{"formula": "In4TeN3", "sg": "Pm-3m", "xc": "TPSS", "N(E) within ~0.4 eV of E_F [states/eV per atom]": 0.137}
{"formula": "monoclinic BaRh2Zn", "sg": "C2/m, #12", "xc": "HSE", "N(E) within ~0.4 eV of E_F [states/eV per atom]": 0.366}
{"formula": "tetragonal MnZn6CoN2", "sg": "I4/mmm, #139", "xc": "LDA", "remark": "doubtful", "N(E) within ~0.4 eV of E_F [states/eV per atom]": 0.451, "spin polarisation in the vicinity of the Fermi level [%]": 4.02, "maximum local spin moment [Bohr magnetons]": 1.500}
{"formula": "monoclinic Sr2Au4ZnAgAl4", "sg": "C2/m, #12", "xc": "GGA-PBEsol", "N(E) within ~0.4 eV of E_F [states/eV per atom]": 0.340}
{"formula": "hexagonal HfZrVN3", "sg": "P-6m2, #187", "xc": "optB86b-vdW", "N(E) within ~0.4 eV of E_F [states/eV per atom]": 0.549}
{"formula": "orthorhombic FeIn2", "sg": "Fmmm, #69", "xc": "v2-sregTM", "remark": "not the ground state", "N(E) within ~0.4 eV of E_F [states/eV per atom]": 0.588, "maximum local spin moment [Bohr magnetons]": 2.084}
{"formula": "trigonal FeHfSb2", "sg": "P-3m1, #164", "xc": "mTASK", "N(E) within ~0.4 eV of E_F [states/eV per atom]": 0.456}
{"formula": "monoclinic Sr6In2GaSi3", "sg": "C2, #5", "xc": "GGA-PBEsol", "N(E) within ~0.4 eV of E_F [states/eV per atom]": 0.472, "polycrystalline shear modulus in the Voigt-Reuss-Hill approximation [GPa]": 27.03, "E_Hill [GPa]": 65.64, "Γ-point frequency of the computational cell's topmost phonon branch [cm^-1]": 253.0, "alloy formation enthalpy from the Amm2 parent compounds Sr2InSi and Sr2GaSi [meV/atom]": 2.835, "Poisson's ratio (Voigt–Reuss–Hill average)": 0.214}
{"formula": "Zr4GeSi", "sg": "I422", "xc": "r2SCAN+D3(BJ)-ATM", "N(E) within ~0.4 eV of E_F [states/eV per atom]": 0.513}
{"formula": "monoclinic AlIn3Te8", "sg": "Cm, #8", "xc": "r2SCAN+D3(BJ)", "N(E) within ~0.4 eV of E_F [states/eV per atom]": 0.170}
{"formula": "tetragonal Sc3CoNiPt", "sg": "I4/mmm, #139", "xc": "BEEF-vdW", "N(E) within ~0.4 eV of E_F [states/eV per atom]": 0.631, "spin polarisation in the vicinity of the Fermi level [%]": 2.89, "maximum local spin moment [Bohr magnetons]": 0.856, "alloy formation enthalpy from the P4/mmm parent compounds Sc3CoNi2 and Sc3CoPt2 [meV/atom]": -8.717}
{"formula": "orthorhombic Hf3Pd3Cu2AuIn3", "sg": "Imm2, #44", "xc": "r2SCAN+SOC", "N(E) within ~0.4 eV of E_F [states/eV per atom]": 0.386, "alloy formation enthalpy from the F-43m parent compounds HfPdCuIn and HfPdAuIn [meV/atom]": 6.478}